| Formula | Symmetry | Method | Remark | Maximum zone-center phonon frequency (no LO-TO splitting) [1/cm] |
|---|---|---|---|---|
| ScGdSb | P4/nmm | MACE-MPA-0 (machine-learned potential) | without LO-TO splitting | 226 |
| Sc6Sn2O | Fm-3m | PBEsol | without LO-TO splitting | 408 |
| HgCu2GeSe2Te2 | Fmm2 | SevenNet-l3i5 (machine-learned potential) | without LO-TO splitting | 230 |
| AgMgSr6 | I4/mmm | MACE-MPA-0 (machine-learned potential) | without LO-TO splitting | 159 |
| Hf5S8Se2 | C2/m | PET-MAD-S 1.6+D3(BJ) (machine-learned potential) | without LO-TO splitting | 326 |
| Al2NiNb | P4/mmm | PBEsol | without LO-TO splitting | 356 |
| BiLaO3 | P21/c | r²SCAN | without LO-TO splitting | 561 |
| In2RbCsO2 | Cm | PBEsol | without LO-TO splitting | 382 |
| Sr4S3 | R-3m | PBEsol | without LO-TO splitting | 246 |
| CuRhHf4 | P4/mmm | PET-OMAD-S (machine-learned potential) | without LO-TO splitting | 165 |
| CoNiCuAl3 | P4mm | MACE-MPA-0 (machine-learned potential) | without LO-TO splitting | 351 |
| Pb4MgS4Se | C2/m | MACE-MPA-0 (machine-learned potential) | without LO-TO splitting | 240 |